compound	space group	case	functional	remark	excess energy over the bulk crystal (0 K) [eV/atom]	excess energy per nominal surface area (0 K) [J/m²]
TaSi2 (tantalum disilicide)	P6222, No. 180	free-standing 1.75 nm thick (0001) film, number of atomic layers N = 8	PBEsol on rescaled r2SCAN geometries	not checked against measurements	0.267	2.61